Simulation summary

Task: estimate the DD-PBE0 on HSE06 geometries result for chlorine at the oxygen position (ClO) in monoclinic zirconium(IV) oxide (charge +2, spin 1/2, on the O site with 3 Zr at a mean 2.09 Å, about C1 symmetry, nucleus: Zr with 6 O at 2.03 to 2.20 Å and 1 Cl at 2.48 Å, 4.2 Å from the atom with the most spin) (remark: this charge is never the stable one; the isotropic part lacks core polarization).
Answer: axial hyperfine parameter b of ⁹¹Zr (defined by A∥ = a + 2b) -0.14 MHz

Task: estimate the HSE06 hybrid DFT result for a defect pair of a native oxygen interstitial and a native oxygen interstitial (O_i–O_i) in hafnium zirconate (HfZrO4) in Pc, #7 (polar orthorhombic phase, Hf and Zr in alternate (001) planes, charge -1, spin 1/2, about C1 symmetry, nucleus: Zr with 9 O at 2.04 to 2.82 Å, 2.1 Å from the atom with the most spin) (remark: this charge is never the stable one; the isotropic part lacks core polarization).
Answer: axial hyperfine parameter b of ⁹¹Zr (defined by A∥ = a + 2b) -0.85 MHz